compound & symmetry & system & method & remark & result \\
\hline
Ti3HfC2As2 & P3m1, #156 & Ta-for-Ti substitution (site 1 of 3), 1/12 substitution & r2SCAN & - & lattice constant a 3.287 Å; lattice constant c 11.96 Å; mean distance from the doped site to its 3 nearest neighbours 2.200 Å; change in volume per atom 0.355 % \\
(010)-oriented CuPdCa3 surface & P21/m, #11 & d_slab = 4.2 Å & HSE12s+SOC & - & density of states within about 0.2 eV of the Fermi level 0.574 states/eV per atom \\
Y5Zn & P4/mmm & (110) surface, 7.5 Å film & r2SCAN & doubtful: it includes the strain energy of another functional's geometry & surface energy 1.03 J/m2 \\
Cu2Ba2O3 & C2/m, #12 & - & SG4 & - & volume 20.5 Å³/atom \\
In5Te2SeS2 & R-3m & (11-20) surface, 6.2 Å film & r2SCAN & - & density of states within about 0.2 eV of the Fermi level 0.176 states/eV per atom \\
AlCoTi & I4mm, #107 & neutral Ti vacancy, 27-site supercell & r2SCAN+rVV10 & - & density of states within about 0.4 eV of the Fermi level 0.806 states/eV per atom \\
(110)-oriented CoRhMgSi surface & F-43m, #216 & d_slab = 6.2 Å & PBEsol & - & work function 4.28 eV \\
(100)-oriented Zn4O3S surface & I-42m, #121 & d_slab = 11.9 Å & r2SCAN & - & surface energy 1.74 J/m2 \\
NbTaC2 & P31m, #157 & - & HSE06 & - & density of states within about 0.4 eV of the Fermi level 0.335 states/eV per atom \\
VNb5 & C2/m, #12 & - & HSE06 & doubtful: it includes the strain energy of another functional's geometry & formation energy 0.04 eV/atom \\
(110)-oriented Ca3SrGe2 surface & Pmc21, #26 & d_slab = 12.8 Å & optPBE-vdW & - & electron affinity 2.53 eV \\
SnHgCu2Te4 & I-42m, #121 & Pd-for-Hg substitution, 1/4 substitution & HSE06 & - & calculated gap between filled and empty levels 0.000 eV \\
AlAg2AsS4 & P1, #1 & - & HSE06 & - & calculated widest gap near the Fermi level 2.209 eV; calculated gap between filled and empty levels 2.209 eV \\
InAlN2 & P4/mmm, #123 & - & LDA & - & bulk modulus 220 GPa \\
Ga2Zr5HfO2 & Amm2, #38 & - & HSEsol+SOC & - & calculated band gap 0.00 eV \\
AgAlO2 & P63/mmc & Pd substituting for Al, 1 in 8 & DD-RSH-CAM & - & net spin moment of the cell 1 μB; largest spin moment on one atom 0.571 μB \\
ZnMg3Ca2 & R-3m, #166 & neutral Zn-on-Mg antisite, 24-site supercell & r2SCAN+D3(BJ) & - & density of states within about 0.4 eV of the Fermi level 0.591 states/eV per atom \\
ZrPtSi & P63mc & - & HSE06 & - & calculated band gap 0.00 eV \\
TaMo2C & - & (11-20) film, about 8 Å thick (on the ordered crystal's own axes) & HSE06 & - & work function 3.83 eV \\
(11-20)-oriented Cu2BaSe2 surface & P-3m1, #164 & d_slab = 8.3 Å & r2SCAN & - & ionization energy 3.40 eV \\
Sr2SeBr2 & R-3m & - & r2SCAN & doubtful: it includes the strain energy of another functional's geometry & formation energy -2.45 eV/atom \\
(100)-oriented Co3Fe5 surface & I4/mmm, #139 & d_slab = 4.0 Å & PBEsol+SOC & doubtful: it includes the strain energy of another functional's geometry & surface energy 2.67 J/m2 \\
Gd2Ti2O7 & Fd-3m & Hf substituting for Ti, 1 in 8 & PBEsol & - & net spin moment of the cell 56 μB; largest spin moment on one atom 6.838 μB \\
(100)-oriented Rh8Ta surface & I4/mmm, #139 & d_slab = 8.1 Å & N12 & - & work function 4.12 eV \\